DFT results

MgMn4O8 (space group R-3m) | r²SCAN+U | magnetization 0.31 T
Ca₃Al₂N₄ (space group Pnna) | DFT (r2SCAN) | Al 3p electron count per atom (filled states) 0.9 | normalized first moment of the occupied Al 3p projected density of states about the VBM -2.72 eV | N 2p electron count per atom (filled states) 4.7 | normalized first moment of the occupied N 2p projected density of states about the VBM -1.69 eV
perovskite EuRhO₃ | DFT (r2SCAN) | Bader volume averaged over Eu sites 14.4 Å3 | Bader volume averaged over Rh sites 11.5 Å3 | Bader volume averaged over O sites 11.1 Å3
AcSbS₃ (space group P2₁/m) | r²SCAN+rVV10 shifted to the HSE06 gap | calculated absorption threshold measured from the band-gap energy 0.28 eV | photon energy at which the direct absorption coefficient reaches 10 μm⁻¹ 3.19 eV | coefficient of direct absorption for 589 nm light 0.00 per μm | η_max of an ideal 0.5 μm thick solar cell (direct transitions only) 6.2 %
UAs₂ (space group Pnma) | DFT (r2SCAN) | 6d-projected local density of states at the Fermi level per eV per uranium atom 0.091 | 5f-projected local density of states at the Fermi level per eV per uranium atom 0.76 | 4s-projected local density of states at the Fermi level per eV per arsenic atom 0.010 | 4p-projected local density of states at the Fermi level per eV per arsenic atom 0.10
KEuP3O9 (space group P-6c2) | DFT (r2SCAN) | P 3p electron count per atom (filled states) 0.8 | normalized first moment of the occupied P 3p projected density of states about the VBM -9.25 eV | O 2p electron count per atom (filled states) 4.6 | normalized first moment of the occupied O 2p projected density of states about the VBM -7.72 eV
Mg₆Pd (space group Cmcm) | DFT (r2SCAN) | bandwidth of hyperbolic dispersion 0.00 eV | mean imaginary part of the interband dielectric function from 800 to 2500 nm 55
InSbI4 (space group C2/m) | r²SCAN+rVV10 | effective mass of electrons 0.51 mₑ
KBa₂TcO₆ (space group P2₁/c) | DFT (r2SCAN) | energy above the convex hull 4 meV/atom | E_coh 5.10 eV atom⁻¹ | calculated density 5.21 g cm⁻³
KMgInAs₂ (space group C2/m) | r²SCAN+rVV10 | EFG Vzz (K) -1.89 ×10²¹ V/m² | K quadrupolar asymmetry parameter ηQ 0.28 | abs(CQ) for K 2.76 MHz | highest NQR transition frequency for K 1.40 MHz | EFG Vzz (Mg) 0.85 ×10²¹ V/m² | Mg quadrupolar asymmetry parameter ηQ 0.61
AgPtF₆ (space group C2/m) | DFT (r2SCAN) | calculated bandgap energy 0.3 eV
K₂Tl₂CdCl₆ (space group C2/m) | r²SCAN+rVV10 | EFG Vzz (Cd) 1.48 ×10²¹ V/m² | Cd quadrupolar asymmetry parameter ηQ 0.36
LaNb₃O₉ (space group P2₁/m) | DFT (r2SCAN) | bulk modulus 133 GPa
NiIrCu (space group Cmcm) | hybrid DFT (HSE06) | calculated bandgap energy 0.0 eV
Pt₆Cu₅Si (space group Cmmm) | DFT (r2SCAN) | Re(ε) at 633 nm -4.6 | ε″(633 nm) 20
W₅RhIr₆ (space group Immm) | DFT (r2SCAN) | imaginary part of the interband dielectric function at 0.5 eV 114 | imaginary part of the interband dielectric function at 0.75 eV 89 | imaginary part of the interband dielectric function at 1 eV 67 | imaginary part of the interband dielectric function at 1.25 eV 47 | imaginary part of the interband dielectric function at 1.5 eV 43 | imaginary part of the interband dielectric function at 2 eV 37
LaAuIn6 (space group P4/mmm) | DFT (r2SCAN) | EFG Vzz (La) 3.11 ×10²¹ V/m² | La quadrupolar asymmetry parameter ηQ 0.00 | abs(CQ) for La 15.5 MHz | highest NQR transition frequency for La 3.32 MHz
Ac₃CrN₅ (space group I4/mcm) | DFT (r2SCAN) | calculated Eg (direct) 0.62 eV | calculated band gap including spin-orbit coupling 0.41 eV
Mg₃Ag₄In (space group P4/mmm) | DFT (r2SCAN) | volume per atom 18 A^3/atom
Tl₂Cr₂TeS₆ (space group C2/m) | DFT (r2SCAN) | E_form -0.6 eV atom⁻¹
Ni₄Sn₃Sb₉ (space group Cm) | DFT (r2SCAN) | plasma frequency 2.38 eV | root-mean-square Fermi velocity 4.06 ×10⁵ m/s | ρ·λ 38.4 ×10⁻¹⁶ Ω m² | ħω_p,min 1.96 eV | largest principal value of ωp 2.66 eV | ρ0λ along the best axis 31.4 ×10⁻¹⁶ Ω m²
TiRuSi (space group Pnma) | DFT (r2SCAN) | imaginary part of the interband dielectric function at 0.5 eV 36 | imaginary part of the interband dielectric function at 0.75 eV 35 | imaginary part of the interband dielectric function at 1 eV 35 | imaginary part of the interband dielectric function at 1.25 eV 30 | imaginary part of the interband dielectric function at 1.5 eV 30 | imaginary part of the interband dielectric function at 2 eV 27
Cu2Au2Sn (space group P4/mbm) | DFT (r2SCAN) | volume per atom 16 A^3/atom
BaLa₂Co₃O₉ (space group Cm) | r²SCAN+U | Bader volume averaged over Ba sites 19.5 Å3 | Bader volume averaged over La sites 17.4 Å3 | Bader volume averaged over Co sites 7.1 Å3 | Bader volume averaged over O sites 11.2 Å3
Pt6Ge2Si (space group P-62m) | DFT (r2SCAN) | plasma frequency 3.93 eV | root-mean-square Fermi velocity 6.61 ×10⁵ m/s | ρ·λ 21.6 ×10⁻¹⁶ Ω m² | ħω_p,min 3.69 eV | largest principal value of ωp 4.38 eV | ρ0λ along the best axis 16.8 ×10⁻¹⁶ Ω m²
Zn(HSO₄)₂ (space group P2₁/c) | r²SCAN+SOC | spin splitting ΔEVB 0.00 meV | valence-band spin-splitting strength αv 0.00 eV Å | energy separation of the spin-split conduction bands 0.00 meV | SOC-induced spin-splitting parameter α (conduction band) 0.00 eV Å
La₂AuSn (space group Amm2) | DFT (r2SCAN) | E_form -0.9 eV atom⁻¹
PbLaO₂Cl (space group P2₁/m) | DFT (r2SCAN) | energy offset between the first and second valence bands 0.71 eV
Ni₈Rh (space group I4/mmm) | DFT (r2SCAN) | average QTAIM charge of Ni 0.04 e | average QTAIM charge of Rh -0.31 e
Cu3ZnV4O14 (space group P1) | DFT (r2SCAN) | net magnetic moment μ 0.0 μ_B/atom
V6CrFe2 (space group P-3m1) | DFT (r2SCAN) | net magnetic moment μ 0.1 μ_B/atom
YCoAl₄ (space group Cmcm) | DFT (r2SCAN) | EFG Vzz (Y) 5.46 ×10²¹ V/m² | Y quadrupolar asymmetry parameter ηQ 0.19 | EFG Vzz (Co) 2.44 ×10²¹ V/m² | Co quadrupolar asymmetry parameter ηQ 0.04 | abs(CQ) for Co 24.8 MHz | highest NQR transition frequency for Co 5.30 MHz